Within r²SCAN, In4Ni2Y3 (P-6, no. 174) is found to have an optical absorption per unit volume of a small spherical particle in water between 400 and 700 nm of 13 μm²/μm³ and an optical absorption per unit volume of a small spherical particle in water between 700 and 1350 nm of 4.6 μm²/μm³.

Within r²SCAN, AlPt4Sc2La (R-3m, no. 166) is found to have an optical absorption per unit volume of a small spherical particle in water between 400 and 700 nm of 22 μm²/μm³ and an optical absorption per unit volume of a small spherical particle in water between 700 and 1350 nm of 3.2 μm²/μm³.

Within r²SCAN, In (P4_132, no. 213) is found to have an optical absorption per unit volume of a small spherical particle in water between 400 and 700 nm of 3.9 μm²/μm³ and an optical absorption per unit volume of a small spherical particle in water between 700 and 1350 nm of 0.95 μm²/μm³.

Al3Cu2NiHfY2 (Amm2, no. 38) was studied in r²SCAN, where its optical absorption per unit volume of a small spherical particle in water between 400 and 700 nm equals 16 μm²/μm³ and its optical absorption per unit volume of a small spherical particle in water between 700 and 1350 nm equals 6.3 μm²/μm³.

Within r²SCAN, Co9FeTa2 (P4/mmm, no. 123) is found to have an optical absorption per unit volume of a small spherical particle in water between 400 and 700 nm of 8.9 μm²/μm³ and an optical absorption per unit volume of a small spherical particle in water between 700 and 1350 nm of 2.9 μm²/μm³.

In5Ag2Sr (Immm, no. 71) was studied in r²SCAN, where its optical absorption per unit volume of a small spherical particle in water between 400 and 700 nm equals 12 μm²/μm³ and its optical absorption per unit volume of a small spherical particle in water between 700 and 1350 nm equals 2.5 μm²/μm³.

Within r²SCAN, Lu7Te (Cmcm, no. 63) is found to have an optical absorption per unit volume of a small spherical particle in water between 400 and 700 nm of 18 μm²/μm³ and an optical absorption per unit volume of a small spherical particle in water between 700 and 1350 nm of 5.7 μm²/μm³.

Zn4LaCa2 (Immm, no. 71) was studied in r²SCAN, where its optical absorption per unit volume of a small spherical particle in water between 400 and 700 nm equals 35 μm²/μm³ and its optical absorption per unit volume of a small spherical particle in water between 700 and 1350 nm equals 4.7 μm²/μm³.

In7Zr3 (C2/m, no. 12) was studied in r²SCAN, where its optical absorption per unit volume of a small spherical particle in water between 400 and 700 nm equals 12 μm²/μm³ and its optical absorption per unit volume of a small spherical particle in water between 700 and 1350 nm equals 4.3 μm²/μm³.

Mg3Zn4Ga4 (Immm) was studied in r²SCAN, where its optical absorption per unit volume of a small spherical particle in water between 400 and 700 nm equals 8.3 μm²/μm³ and its optical absorption per unit volume of a small spherical particle in water between 700 and 1350 nm equals 3.2 μm²/μm³.

Within r²SCAN, SnAgSrBa (F-43m, no. 216) is found to have an optical absorption per unit volume of a small spherical particle in water between 400 and 700 nm of 19 μm²/μm³ and an optical absorption per unit volume of a small spherical particle in water between 700 and 1350 nm of 6.7 μm²/μm³.

Sn4Au4Sr3 (Immm, no. 71) was studied in r²SCAN, where its optical absorption per unit volume of a small spherical particle in water between 400 and 700 nm equals 25 μm²/μm³ and its optical absorption per unit volume of a small spherical particle in water between 700 and 1350 nm equals 6.6 μm²/μm³.

CuIr2Ca2 (Immm, no. 71) was studied in r²SCAN, where its optical absorption per unit volume of a small spherical particle in water between 400 and 700 nm equals 14 μm²/μm³ and its optical absorption per unit volume of a small spherical particle in water between 700 and 1350 nm equals 5.0 μm²/μm³.

Within r²SCAN, Pd4Y3Ca (P4/mmm, no. 123) is found to have an optical absorption per unit volume of a small spherical particle in water between 400 and 700 nm of 34 μm²/μm³ and an optical absorption per unit volume of a small spherical particle in water between 700 and 1350 nm of 6.9 μm²/μm³.

Sr2PtCu3Ge4 (P-4m2) was studied in r²SCAN, where its optical absorption per unit volume of a small spherical particle in water between 400 and 700 nm equals 30 μm²/μm³ and its optical absorption per unit volume of a small spherical particle in water between 700 and 1350 nm equals 4.5 μm²/μm³.

Within r²SCAN, Zn2AuNi (P4/mmm, no. 123) is found to have an optical absorption per unit volume of a small spherical particle in water between 400 and 700 nm of 23 μm²/μm³ and an optical absorption per unit volume of a small spherical particle in water between 700 and 1350 nm of 3.6 μm²/μm³.

Au2Pd2Ta (C2/m, no. 12) was studied in r²SCAN, where its optical absorption per unit volume of a small spherical particle in water between 400 and 700 nm equals 9.8 μm²/μm³ and its optical absorption per unit volume of a small spherical particle in water between 700 and 1350 nm equals 3.1 μm²/μm³.

Within r²SCAN, Sc4SbN2S (P-6m2, no. 187) is found to have an optical absorption per unit volume of a small spherical particle in water between 400 and 700 nm of 26 μm²/μm³ and an optical absorption per unit volume of a small spherical particle in water between 700 and 1350 nm of 4.9 μm²/μm³.

AgRb2Cl2F2 (I4/mmm, no. 139) was studied in r²SCAN, where its optical absorption per unit volume of a small spherical particle in water between 400 and 700 nm equals 6.9 μm²/μm³ and its optical absorption per unit volume of a small spherical particle in water between 700 and 1350 nm equals 13 μm²/μm³.

Zn8Cu3Zr3 (Immm, no. 71) was studied in r²SCAN, where its optical absorption per unit volume of a small spherical particle in water between 400 and 700 nm equals 19 μm²/μm³ and its optical absorption per unit volume of a small spherical particle in water between 700 and 1350 nm equals 5.2 μm²/μm³.

PtCuTe4 (P2/m, no. 10) was studied in r²SCAN+rVV10, where its optical absorption per unit volume of a small spherical particle in water between 400 and 700 nm equals 18 μm²/μm³ and its optical absorption per unit volume of a small spherical particle in water between 700 and 1350 nm equals 5.8 μm²/μm³.

Within r²SCAN+rVV10, FrHPo (Amm2, no. 38) is found to have an optical absorption per unit volume of a small spherical particle in water between 400 and 700 nm of 29 μm²/μm³ and an optical absorption per unit volume of a small spherical particle in water between 700 and 1350 nm of 0.67 μm²/μm³.

Within r²SCAN, NbRuO4 (I4_1md, no. 109) is found to have an optical absorption per unit volume of a small spherical particle in water between 400 and 700 nm of 8.1 μm²/μm³ and an optical absorption per unit volume of a small spherical particle in water between 700 and 1350 nm of 5.4 μm²/μm³.

Within r²SCAN+rVV10, GaSrAs (Pnma, no. 62) is found to have an optical absorption per unit volume of a small spherical particle in water between 400 and 700 nm of 9.4 μm²/μm³ and an optical absorption per unit volume of a small spherical particle in water between 700 and 1350 nm of 4.8 μm²/μm³.